First-principles data

PET-OMAD-S (machine-learned potential) predicts that Al4P2AsSb (space group Cm, #8) (-3% uniaxial strain along [010]) has a cell volume per atom of 22.7 A^3/atom.

GGA-PBEsol predicts that TaNbRu5Pt (space group Pmm2) (-3% biaxial strain in the (001) plane, other dimensions held) has a density of electronic states g(E) within roughly 0.2 eV on either side of the Fermi level of 0.888 states/eV per atom, an elastic strain energy of 60.36 meV per atom and a mean in-plane stress σ∥ (positive = tensile) of -24.10 GPa.

PET-OMat-S (machine-learned potential) predicts that Sc5In2N7 (space group R-3m, #166) has a C44 of 109.8 GPa, a νH of 0.225, a polycrystalline longitudinal elastic wave velocity vl of 8.016 km s⁻¹, a polycrystalline transverse sound velocity of 4.776 km s⁻¹ and a Debye characteristic temperature from elastic data of 688.5 K.

rSCAN gives WN (space group P6_3mc, #186) a formation enthalpy of -0.16 eV atom⁻¹. As measured, WN (phase not stated) has a formation enthalpy of -24 kJ/mol.

GGA-PBE gives Co2Ni2Cu4Al7 (space group P3m1, #156) (-3.6% biaxial strain in the (0001) plane, other dimensions held) a density of electronic states g(E) within roughly 0.4 eV on either side of the Fermi level of 0.658 states/eV per atom, a degree of spin polarisation around EF of -45.46 %, a maximum atom-resolved spin moment of 1.327 μ_B and a mean in-plane stress σ∥ (positive = tensile) of -12.96 GPa.

MACE-MPA-0 (machine-learned potential) predicts that 3C-GeC has a calculated Vickers hardness (empirical relation) of 17.34 GPa, a polycrystalline longitudinal elastic wave velocity vl of 7.665 km s⁻¹, a polycrystalline transverse sound velocity of 4.494 km s⁻¹ and a Debye characteristic temperature from elastic data of 641.5 K.

TPSS predicts that RuIr2Co (space group C2/m, #12) has a density of electronic states g(E) within roughly 0.2 eV on either side of the Fermi level of 1.116 states/eV per atom, a ⟨vF⟩ of 4.246 10⁵ m/s, a degree of spin polarisation around EF of -8.20 % and a maximum atom-resolved spin moment of 1.283 μ_B.

WC gives Ag2Cu2Al3 (space group I4mm, #107) (+1% biaxial strain in the (001) plane) a density of electronic states g(E) within roughly 0.2 eV on either side of the Fermi level of 0.219 states/eV per atom.